With r²SCAN + spin-orbit coupling, we obtain for electrons in the conduction band of Ca₆ZrO₈ (Fm3̄m) a thermoelectric power at 900 K and a carrier density of 1e+18 cm⁻³ of -708 μV K⁻¹, a thermoelectric power at 900 K and a carrier density of 1e+19 cm⁻³ of -510 μV K⁻¹, a thermoelectric power at 900 K and a carrier density of 1e+20 cm⁻³ of -314 μV K⁻¹ and a thermoelectric power at 900 K and a carrier density of 1e+21 cm⁻³ of -136 μV K⁻¹.
With HSE06 + spin-orbit coupling, we obtain for hole transport in BaAg₂SnSe₂S₂ (C2) a thermoelectric power at 900 K and a carrier density of 1e+18 cm⁻³ of 531 μV K⁻¹, a thermoelectric power at 900 K and a carrier density of 1e+19 cm⁻³ of 335 μV K⁻¹ and a thermoelectric power at 900 K and a carrier density of 1e+20 cm⁻³ of 155 μV K⁻¹.
Calculations on electrons in Cs2Li3I5 (C2/m) with r²SCAN + spin-orbit coupling yield a thermoelectric power at 900 K and a carrier density of 1e+18 cm⁻³ of -605 μV K⁻¹, a thermoelectric power at 900 K and a carrier density of 1e+19 cm⁻³ of -408 μV K⁻¹, a thermoelectric power at 900 K and a carrier density of 1e+20 cm⁻³ of -215 μV K⁻¹ and a thermoelectric power at 900 K and a carrier density of 1e+21 cm⁻³ of -70 μV K⁻¹.
Calculations on electrons in the conduction band of Ba(ClO₄)₂ (Fddd) with r²SCAN + spin-orbit coupling yield a thermoelectric power at 900 K and a carrier density of 1e+18 cm⁻³ of -747 μV K⁻¹, a thermoelectric power at 900 K and a carrier density of 1e+19 cm⁻³ of -549 μV K⁻¹, a thermoelectric power at 900 K and a carrier density of 1e+20 cm⁻³ of -357 μV K⁻¹ and a thermoelectric power at 900 K and a carrier density of 1e+21 cm⁻³ of -189 μV K⁻¹.
Calculations on electrons in YO(OH) (P21/m) with HSE06 + spin-orbit coupling yield a thermoelectric power at 900 K and a carrier density of 1e+18 cm⁻³ of -558 μV K⁻¹, a thermoelectric power at 900 K and a carrier density of 1e+19 cm⁻³ of -362 μV K⁻¹, a thermoelectric power at 900 K and a carrier density of 1e+20 cm⁻³ of -183 μV K⁻¹ and a thermoelectric power at 900 K and a carrier density of 1e+21 cm⁻³ of -108 μV K⁻¹.
Calculations on holes in Ba2YNbO6 (Fm-3m) with HSE06 + spin-orbit coupling yield a thermoelectric power at 900 K and a carrier density of 1e+18 cm⁻³ of 848 μV K⁻¹, a thermoelectric power at 900 K and a carrier density of 1e+19 cm⁻³ of 649 μV K⁻¹, a thermoelectric power at 900 K and a carrier density of 1e+20 cm⁻³ of 451 μV K⁻¹ and a thermoelectric power at 900 K and a carrier density of 1e+21 cm⁻³ of 253 μV K⁻¹.
With HSE06 + spin-orbit coupling, we obtain for electrons in BaP3 (P21/c) a thermoelectric power at 900 K and a carrier density of 1e+18 cm⁻³ of -770 μV K⁻¹, a thermoelectric power at 900 K and a carrier density of 1e+19 cm⁻³ of -572 μV K⁻¹, a thermoelectric power at 900 K and a carrier density of 1e+20 cm⁻³ of -374 μV K⁻¹ and a thermoelectric power at 900 K and a carrier density of 1e+21 cm⁻³ of -179 μV K⁻¹.
With r²SCAN + spin-orbit coupling, we obtain for electrons in galena (PbS) (Fm-3m) (remark: The undoped crystal's own electrons and holes change the coefficient by 10 μV/K or more up to 10¹⁸ per cm³ at 300 K, up to 10¹⁹ at 600 K and up to 10¹⁹ at 900 K, and the second set's often at heavier doping and lower temperature too. Those values hang on the gap, and on giving electrons and holes the same relaxation time. r2SCAN usually makes a gap too narrow. HSE06 gives these bands a gap of 0.29 eV) a thermoelectric power at 900 K and a carrier density of 1e+18 cm⁻³ of -11 μV K⁻¹, a thermoelectric power at 900 K and a carrier density of 1e+19 cm⁻³ of -113 μV K⁻¹ and a thermoelectric power at 900 K and a carrier density of 1e+20 cm⁻³ of -154 μV K⁻¹.
With hybrid DFT (HSE06), we obtain for electrons in the conduction band of NaSmS₂ (R3̄m) a thermoelectric power at 900 K and a carrier density of 1e+18 cm⁻³ of -672 μV K⁻¹, a thermoelectric power at 900 K and a carrier density of 1e+19 cm⁻³ of -474 μV K⁻¹, a thermoelectric power at 900 K and a carrier density of 1e+20 cm⁻³ of -280 μV K⁻¹ and a thermoelectric power at 900 K and a carrier density of 1e+21 cm⁻³ of -114 μV K⁻¹.
With HSE06 + spin-orbit coupling, we obtain for electrons in the conduction band of BaGe₂F₆ (C2/c) a thermoelectric power at 900 K and a carrier density of 1e+18 cm⁻³ of -788 μV K⁻¹, a thermoelectric power at 900 K and a carrier density of 1e+19 cm⁻³ of -590 μV K⁻¹, a thermoelectric power at 900 K and a carrier density of 1e+20 cm⁻³ of -392 μV K⁻¹ and a thermoelectric power at 900 K and a carrier density of 1e+21 cm⁻³ of -192 μV K⁻¹.
Calculations on holes in Ag3TaTe4 (P-43m) with r²SCAN + spin-orbit coupling yield a thermoelectric power at 900 K and a carrier density of 1e+18 cm⁻³ of 649 μV K⁻¹, a thermoelectric power at 900 K and a carrier density of 1e+19 cm⁻³ of 454 μV K⁻¹, a thermoelectric power at 900 K and a carrier density of 1e+20 cm⁻³ of 264 μV K⁻¹ and a thermoelectric power at 900 K and a carrier density of 1e+21 cm⁻³ of 105 μV K⁻¹.
Calculations on electrons in the conduction band of Sr₂Ca₃P₄ (P2₁/c) with HSE06 + spin-orbit coupling yield a thermoelectric power at 900 K and a carrier density of 1e+18 cm⁻³ of -772 μV K⁻¹, a thermoelectric power at 900 K and a carrier density of 1e+19 cm⁻³ of -577 μV K⁻¹, a thermoelectric power at 900 K and a carrier density of 1e+20 cm⁻³ of -378 μV K⁻¹ and a thermoelectric power at 900 K and a carrier density of 1e+21 cm⁻³ of -174 μV K⁻¹.
Calculations on hole transport in Bi₆WO₁₂ (R3̄) with HSE06 + spin-orbit coupling yield a thermoelectric power at 900 K and a carrier density of 1e+18 cm⁻³ of 715 μV K⁻¹, a thermoelectric power at 900 K and a carrier density of 1e+19 cm⁻³ of 517 μV K⁻¹, a thermoelectric power at 900 K and a carrier density of 1e+20 cm⁻³ of 321 μV K⁻¹ and a thermoelectric power at 900 K and a carrier density of 1e+21 cm⁻³ of 140 μV K⁻¹.
Calculations on electrons in rock-salt YN (Fm-3m) with HSE06 + spin-orbit coupling yield a thermoelectric power at 900 K and a carrier density of 1e+18 cm⁻³ of -577 μV K⁻¹, a thermoelectric power at 900 K and a carrier density of 1e+19 cm⁻³ of -389 μV K⁻¹, a thermoelectric power at 900 K and a carrier density of 1e+20 cm⁻³ of -201 μV K⁻¹ and a thermoelectric power at 900 K and a carrier density of 1e+21 cm⁻³ of -65 μV K⁻¹.
Calculations on electrons in the conduction band of LiMg₂Ga (Fm3̄m) with HSE06 + spin-orbit coupling yield a thermoelectric power at 900 K and a carrier density of 1e+18 cm⁻³ of -6 μV K⁻¹, a thermoelectric power at 900 K and a carrier density of 1e+19 cm⁻³ of -6 μV K⁻¹, a thermoelectric power at 900 K and a carrier density of 1e+20 cm⁻³ of -8 μV K⁻¹ and a thermoelectric power at 900 K and a carrier density of 1e+21 cm⁻³ of -18 μV K⁻¹.
Calculations on electrons in In2ZrBr6 (P4/mnc) with HSE06 + spin-orbit coupling yield a thermoelectric power at 900 K and a carrier density of 1e+18 cm⁻³ of -745 μV K⁻¹, a thermoelectric power at 900 K and a carrier density of 1e+19 cm⁻³ of -547 μV K⁻¹, a thermoelectric power at 900 K and a carrier density of 1e+20 cm⁻³ of -350 μV K⁻¹ and a thermoelectric power at 900 K and a carrier density of 1e+21 cm⁻³ of -160 μV K⁻¹.
With r²SCAN + spin-orbit coupling, we obtain for electrons in the conduction band of Sr₂ZnWO₆ (P2₁/c) a thermoelectric power at 900 K and a carrier density of 1e+18 cm⁻³ of -837 μV K⁻¹, a thermoelectric power at 900 K and a carrier density of 1e+19 cm⁻³ of -638 μV K⁻¹, a thermoelectric power at 900 K and a carrier density of 1e+20 cm⁻³ of -440 μV K⁻¹ and a thermoelectric power at 900 K and a carrier density of 1e+21 cm⁻³ of -243 μV K⁻¹.
With HSE06 + spin-orbit coupling, we obtain for electrons in the conduction band of Ag₂HgSnSe₂S₂ (C2) a thermoelectric power at 900 K and a carrier density of 1e+18 cm⁻³ of -346 μV K⁻¹, a thermoelectric power at 900 K and a carrier density of 1e+19 cm⁻³ of -188 μV K⁻¹ and a thermoelectric power at 900 K and a carrier density of 1e+20 cm⁻³ of -71 μV K⁻¹.
Calculations on hole transport in KV₃O₈ (P2₁/m) with r²SCAN + spin-orbit coupling (remark: The holes are so heavy that they may hop rather than move in bands, which the calculation assumes) yield a thermoelectric power at 900 K and a carrier density of 1e+18 cm⁻³ of 839 μV K⁻¹, a thermoelectric power at 900 K and a carrier density of 1e+19 cm⁻³ of 641 μV K⁻¹, a thermoelectric power at 900 K and a carrier density of 1e+20 cm⁻³ of 443 μV K⁻¹ and a thermoelectric power at 900 K and a carrier density of 1e+21 cm⁻³ of 245 μV K⁻¹.
Calculations on electrons in the conduction band of Li₂AuIn (F4̄3m) with HSE06 + spin-orbit coupling yield a thermoelectric power at 900 K and a carrier density of 1e+18 cm⁻³ of -1 μV K⁻¹, a thermoelectric power at 900 K and a carrier density of 1e+19 cm⁻³ of -1 μV K⁻¹, a thermoelectric power at 900 K and a carrier density of 1e+20 cm⁻³ of -1 μV K⁻¹ and a thermoelectric power at 900 K and a carrier density of 1e+21 cm⁻³ of 0 μV K⁻¹.
Calculations on holes in CdZn3Se4 (Amm2) with r²SCAN + spin-orbit coupling yield a thermoelectric power at 900 K and a carrier density of 1e+18 cm⁻³ of 672 μV K⁻¹, a thermoelectric power at 900 K and a carrier density of 1e+19 cm⁻³ of 475 μV K⁻¹, a thermoelectric power at 900 K and a carrier density of 1e+20 cm⁻³ of 284 μV K⁻¹ and a thermoelectric power at 900 K and a carrier density of 1e+21 cm⁻³ of 127 μV K⁻¹.
With r²SCAN + spin-orbit coupling, we obtain for electrons in MgBeSe2 (I-42d) a thermoelectric power at 900 K and a carrier density of 1e+18 cm⁻³ of -528 μV K⁻¹, a thermoelectric power at 900 K and a carrier density of 1e+19 cm⁻³ of -332 μV K⁻¹ and a thermoelectric power at 900 K and a carrier density of 1e+20 cm⁻³ of -164 μV K⁻¹.
Calculations on electrons in the conduction band of B-V₂O₅ (C2/c) with HSE06 + spin-orbit coupling yield a thermoelectric power at 900 K and a carrier density of 1e+18 cm⁻³ of -758 μV K⁻¹, a thermoelectric power at 900 K and a carrier density of 1e+19 cm⁻³ of -560 μV K⁻¹, a thermoelectric power at 900 K and a carrier density of 1e+20 cm⁻³ of -363 μV K⁻¹ and a thermoelectric power at 900 K and a carrier density of 1e+21 cm⁻³ of -173 μV K⁻¹.
Calculations on electrons in the conduction band of Ta₃Sb (Pm3̄n) with r²SCAN + spin-orbit coupling (remark: The undoped crystal's own electrons and holes change the coefficient by 10 μV/K or more up to 10²¹ per cm³ at 300 K, up to 10²¹ at 600 K and up to 10²¹ at 900 K, and the second set's often at heavier doping and lower temperature too. Those values, of which some even have their sign reversed, hang on the overlap, and on giving electrons and holes the same relaxation time. HSE06 gives these bands no gap) yield a thermoelectric power at 900 K and a carrier density of 1e+18 cm⁻³ of 14 μV K⁻¹, a thermoelectric power at 900 K and a carrier density of 1e+19 cm⁻³ of 14 μV K⁻¹, a thermoelectric power at 900 K and a carrier density of 1e+20 cm⁻³ of 11 μV K⁻¹ and a thermoelectric power at 900 K and a carrier density of 1e+21 cm⁻³ of -21 μV K⁻¹.
With r²SCAN + spin-orbit coupling, we obtain for electrons in the conduction band of scheelite-type YVO₄ a thermoelectric power at 900 K and a carrier density of 1e+18 cm⁻³ of -856 μV K⁻¹, a thermoelectric power at 900 K and a carrier density of 1e+19 cm⁻³ of -658 μV K⁻¹, a thermoelectric power at 900 K and a carrier density of 1e+20 cm⁻³ of -460 μV K⁻¹ and a thermoelectric power at 900 K and a carrier density of 1e+21 cm⁻³ of -262 μV K⁻¹.
Calculations on holes in Sr2CaMoO6 (Fm-3m) with HSE06 + spin-orbit coupling yield a thermoelectric power at 900 K and a carrier density of 1e+18 cm⁻³ of 848 μV K⁻¹, a thermoelectric power at 900 K and a carrier density of 1e+19 cm⁻³ of 650 μV K⁻¹, a thermoelectric power at 900 K and a carrier density of 1e+20 cm⁻³ of 451 μV K⁻¹ and a thermoelectric power at 900 K and a carrier density of 1e+21 cm⁻³ of 253 μV K⁻¹.
With HSE06 + spin-orbit coupling, we obtain for electrons in the conduction band of scheelite-type PbMoO₄ a thermoelectric power at 900 K and a carrier density of 1e+18 cm⁻³ of -747 μV K⁻¹, a thermoelectric power at 900 K and a carrier density of 1e+19 cm⁻³ of -549 μV K⁻¹, a thermoelectric power at 900 K and a carrier density of 1e+20 cm⁻³ of -350 μV K⁻¹ and a thermoelectric power at 900 K and a carrier density of 1e+21 cm⁻³ of -152 μV K⁻¹.
Calculations on hole transport in LiInSi₂O₆ (C2/c) with r²SCAN + spin-orbit coupling (remark: The holes are so heavy that they may hop rather than move in bands, which the calculation assumes) yield a thermoelectric power at 900 K and a carrier density of 1e+18 cm⁻³ of 844 μV K⁻¹, a thermoelectric power at 900 K and a carrier density of 1e+19 cm⁻³ of 646 μV K⁻¹, a thermoelectric power at 900 K and a carrier density of 1e+20 cm⁻³ of 448 μV K⁻¹ and a thermoelectric power at 900 K and a carrier density of 1e+21 cm⁻³ of 252 μV K⁻¹.
With r²SCAN + spin-orbit coupling, we obtain for hole transport in AgGaSiO₄ (I4̄) (remark: The holes are so heavy that they may hop rather than move in bands, which the calculation assumes) a thermoelectric power at 900 K and a carrier density of 1e+18 cm⁻³ of 850 μV K⁻¹, a thermoelectric power at 900 K and a carrier density of 1e+19 cm⁻³ of 651 μV K⁻¹, a thermoelectric power at 900 K and a carrier density of 1e+20 cm⁻³ of 453 μV K⁻¹ and a thermoelectric power at 900 K and a carrier density of 1e+21 cm⁻³ of 252 μV K⁻¹.
With r²SCAN + spin-orbit coupling, we obtain for holes in RbZnBe3F9 (P-6c2) (remark: The holes are so heavy that they may hop rather than move in bands, which the calculation assumes) a thermoelectric power at 900 K and a carrier density of 1e+18 cm⁻³ of 853 μV K⁻¹, a thermoelectric power at 900 K and a carrier density of 1e+19 cm⁻³ of 654 μV K⁻¹, a thermoelectric power at 900 K and a carrier density of 1e+20 cm⁻³ of 456 μV K⁻¹ and a thermoelectric power at 900 K and a carrier density of 1e+21 cm⁻³ of 254 μV K⁻¹.
Calculations on hole transport in BaSrAuSb (F4̄3m) with r²SCAN + spin-orbit coupling (remark: The undoped crystal's own electrons and holes change the coefficient by 10 μV/K or more up to 10¹⁹ per cm³ at 900 K, and the second set's often at heavier doping and lower temperature too. Those values hang on the gap, and on giving electrons and holes the same relaxation time. r2SCAN usually makes a gap too narrow. HSE06 gives these bands a gap of 0.85 eV) yield a thermoelectric power at 900 K and a carrier density of 1e+18 cm⁻³ of 139 μV K⁻¹, a thermoelectric power at 900 K and a carrier density of 1e+19 cm⁻³ of 468 μV K⁻¹, a thermoelectric power at 900 K and a carrier density of 1e+20 cm⁻³ of 306 μV K⁻¹ and a thermoelectric power at 900 K and a carrier density of 1e+21 cm⁻³ of 132 μV K⁻¹.
Calculations on hole transport in CaGaAlSe₄ (P4/nbm) with r²SCAN + spin-orbit coupling yield a thermoelectric power at 900 K and a carrier density of 1e+18 cm⁻³ of 728 μV K⁻¹, a thermoelectric power at 900 K and a carrier density of 1e+19 cm⁻³ of 530 μV K⁻¹, a thermoelectric power at 900 K and a carrier density of 1e+20 cm⁻³ of 333 μV K⁻¹ and a thermoelectric power at 900 K and a carrier density of 1e+21 cm⁻³ of 147 μV K⁻¹.